DFT results

P for Si in plane 5 (site 1, with 4 Si as neighbours) at a contact of amorphous Ti0.50Si0.50 on Si, sample 3 by a tunnelling model on r2SCAN (VASP, relaxed, k points: 4) => log10 of the contact resistivity in Ω cm² -9.55
substitutional As on Si site 4 (3 Ti and 3 Si neighbours) in plane 1 of the a-Ti₀.₅₀Si₀.₅₀/Si contact (wide sample 1) by a tunnelling model on HSE06 + SOC => log10 of the contact resistivity in Ω cm² -9.29
substitutional gallium impurity at the a-Ti₀.₅₀(Si,Ge)0.50-on-Si₀.₅Ge₀.₅ contact (sample 13, atomic plane 3, Si site 1, first shell of 1 Ge and 3 Si) by a tunnelling model on HSE06 + SOC => log10 of the contact resistivity in Ω cm² -9.14
In for Si in plane 2 (site 4, with 1 Ti and 4 Si as neighbours) at a contact of amorphous Ti0.50Si0.50 on Si, sample 19 by a tunnelling model on r2SCAN (our DFT code, unrelaxed) => log10 of the contact resistivity in Ω cm² -9.22
substitutional antimony impurity at the a-Ti₀.₅₀(Si,Ge)0.50-on-Si₀.₅Ge₀.₅ contact (sample 2, atomic plane 5, Si site 1, first shell of 2 Ge and 2 Si) by a tunnelling model on r2SCAN (VASP, relaxed, spin orbit: False) => log10 of the contact resistivity in Ω cm² -9.54
S for Si in plane 1 (site 1, with 2 Ti and 3 Si as neighbours) at a contact of amorphous Ti0.33Si0.67 on Si, sample 1 by a tunnelling model on r2SCAN (VASP, relaxed) => log10 of the contact resistivity in Ω cm² -9.28
tin impurity occupying silicon site 3 in plane 3, surrounded by 4 Si, at an amorphous Y₀.₃₃Si₀.₆₇ contact on silicon (sample 4) by a tunnelling model on r2SCAN (VASP, relaxed) => log10 of the contact resistivity in Ω cm² -8.82
As substituting for Ge in the amorphous layer at the Ti₀.₃₃(Si,Ge)0.67/Si₀.₅Ge₀.₅ interface (site 5, coordinated by 3 Ti, 2 Ge and 1 Si, sample 4) by a tunnelling model on HSE06 + SOC => log10 of the contact resistivity in Ω cm² -9.03
substitutional indium impurity at the a-Ti₀.₃₃(Si,Ge)0.67-on-Si₀.₅Ge₀.₅ contact (sample 4, atomic plane 2, Si site 1, first shell of 1 Ge and 3 Si) by a tunnelling model on r2SCAN (VASP, relaxed) => log10 of the contact resistivity in Ω cm² -9.12
Sn in a void of the film (site 1, with 1 Ti and 8 Si as neighbours) at a contact of amorphous Ti0.50Si0.50 on Si, sample 1 by a tunnelling model on r2SCAN (VASP, relaxed) => log10 of the contact resistivity in Ω cm² -9.34
wide sample 3 of the contact of amorphous Ti₀.₅₀(Si,Ge)0.50 on Si₀.₅Ge₀.₅ with Ge replaced by S at plane 5, site 8 (1 Ge and 3 Si neighbours) by a tunnelling model on r2SCAN (VASP, relaxed) => log10 of the contact resistivity in Ω cm² -9.36
Sb-for-Si substitution in layer 2 of a-Ti₀.₅₀Si₀.₅₀/Si interface sample 9 (site 4, NN: 2 Ti + 4 Si) by a tunnelling model on r2SCAN (VASP, relaxed, spin orbit: False) => log10 of the contact resistivity in Ω cm² -9.30
B for Si in plane 3 (site 2, with 4 Si as neighbours) at a contact of amorphous Ti0.50Si0.50 on Si, sample 22 by a tunnelling model on HSE06 + SOC => log10 of the contact resistivity in Ω cm² -9.31
Se for Si in plane 2 (site 2, with 1 Ti and 4 Si as neighbours) at a contact of amorphous Ti0.50Si0.50 on Si, sample 3 by a tunnelling model on HSE06 + SOC => log10 of the contact resistivity in Ω cm² -9.32
Al-for-Ge substitution in layer 1 of a-Ni₀.₅₀Ge₀.₅₀/Ge interface sample 3 (site 4, NN: 2 Ni + 2 Ge) by a tunnelling model on HSE06 + SOC => log10 of the contact resistivity in Ω cm² -9.20
P for Si in plane 2 (site 4, with 4 Si as neighbours) at a contact of amorphous Pt0.50Si0.50 on Si, sample 2 by a tunnelling model on HSE06 + SOC => log10 of the contact resistivity in Ω cm² -8.95
substitutional P on Si site 1 (1 Ge and 3 Si neighbours) in plane 3 of the a-Ti₀.₅₀(Si,Ge)0.50/Si₀.₅Ge₀.₅ contact (wide sample 10) by a tunnelling model on r2SCAN (VASP, relaxed) => log10 of the contact resistivity in Ω cm² -9.17
Al-for-Si substitution in layer 1 of a-Ti₀.₆₂Si₀.₃₈/Si interface sample 2 (site 2, NN: 3 Ti + 4 Si) by a tunnelling model on HSE06 + SOC => log10 of the contact resistivity in Ω cm² -8.76
Se for Si in plane 4 (site 1, with 1 Ge and 3 Si as neighbours) at a contact of amorphous Ti0.33(Si,Ge)0.67 on Si0.5Ge0.5, sample 4 by a tunnelling model on r2SCAN (VASP, relaxed) => log10 of the contact resistivity in Ω cm² -9.44
wide sample 3 of the a-Ti₀.₅₀(Si,Ge)0.50/Si₀.₅Ge₀.₅ contact stack with B in place of Ge in the film (site 3, coordination shell of 4 Ti and 3 Si) by a tunnelling model on r2SCAN (VASP, unrelaxed) => log10 of the contact resistivity in Ω cm² -9.06
In-for-Si substitution in layer 1 of a-Co₀.₅₀Si₀.₅₀/Si interface sample 1 (site 2, NN: 3 Co + 4 Si) by a tunnelling model on r2SCAN (VASP, relaxed) => log10 of the contact resistivity in Ω cm² -9.16
a-Ti₀.₅₀(Si,Ge)0.50/Si₀.₅Ge₀.₅ interface model 9 with Al_Ge in plane 5 (site 3, first shell of 3 Ge and 1 Si) by a tunnelling model on r2SCAN (VASP, relaxed, force limit: 0.01) => log10 of the contact resistivity in Ω cm² -9.43
phosphorus impurity occupying silicon site 3 in plane 3, surrounded by 4 Si, at an amorphous Co₀.₅₀Si₀.₅₀ contact on silicon (sample 2) by a tunnelling model on HSE06 + SOC => log10 of the contact resistivity in Ω cm² -9.31
P for Si in plane 3 (site 1, with 4 Si as neighbours) at a contact of amorphous Ni0.50Si0.50 on Si, sample 3 by a tunnelling model on r2SCAN (VASP, relaxed) => log10 of the contact resistivity in Ω cm² -9.43